With HSE06 hybrid DFT, we obtain for Ga_Cd (site 2 of 2) in Cd2Se3Zn [No. 156] (1 in 8) a ΔE_sub of 1.18 eV.
With PET-OMat-S (machine-learned potential), we obtain for Cr_W in Mo3N5TaW [No. 156] (1 in 4) a ΔE_sub of -0.78 eV.
With r²SCAN+D3(BJ)+SOC, we obtain for Ir_Ta in PdS6Ta2 [No. 12] (1 in 6) a ΔE_sub of 3.91 eV.
With DFT-LDA, we obtain for Ag_K (site 1 of 2) in K2PbSe4Zr [No. 10] (1 in 8) (remark: doubtful: it includes the strain energy of another functional's geometry) a ΔE_sub of 3.18 eV.
With SevenNet-l3i5 (machine-learned potential), we obtain for S_O (site 2 of 2) in LiC2HO2 [No. 2] (1 in 16) a ΔE_sub of 2.91 eV.
With r2SCAN meta-GGA, we obtain for C_N in Al2Ga4N3P3 [No. 146] (1 in 6) a ΔE_sub of 1.77 eV.
With r²SCAN+SOC, we obtain for Sb_Sn (site 1 of 2) in ordered Sn0.25Si0.25Ge0.5 [No. 26] (1 in 8) (remark: doubtful: it includes the strain energy of another functional's geometry) a ΔE_sub of 0.58 eV.
With HSE06 hybrid DFT, we obtain for P_N (next to 3 Ga and 3 In) in GaIn2N6Sc3 [No. 164] (1 in 18) a ΔE_sub of 0.89 eV.
Calculations on As_P (next to 1 B) in AlBInP3 [No. 156] (1 in 27) with DFT-LDA (remark: doubtful: it includes the strain energy of another functional's geometry) yield a ΔE_sub of 0.58 eV.
Calculations on Zn substituting for Si (site 2 of 4) in Pd3NiSi4 [Pm] (1 in 16) with r2SCAN meta-GGA yield a ΔE_sub of -0.20 eV.
With MACE-MPA-0 (machine-learned potential), we obtain for Fe substituting for Si (site 1 of 2) in B3Si [Imma] (1 in 8) a ΔE_sub of 1.26 eV.
With vdW-DF-cx, we obtain for Nb_Mo (6-fold site) in ordered W0.5Mo4.5Ge3 [No. 5] (1 in 18) (remark: doubtful: it includes the strain energy of another functional's geometry) a ΔE_sub of -0.35 eV.